According to GGA-PBEsol, Ge2BiSbTeSe4 [Cm] (remark: doubtful: it includes the strain energy of another functional's geometry) has a mixing enthalpy with respect to Cm Ge₂BiSbTe₅ and Cm Ge₂BiSbSe₅ of 12.24 meV per atom.